Simulation summary

## YMg3Au4 (P4/mmm)
r²SCAN results
ε″ (interband, 3 eV): 4.6
ε″ (interband, 5 eV): 5.5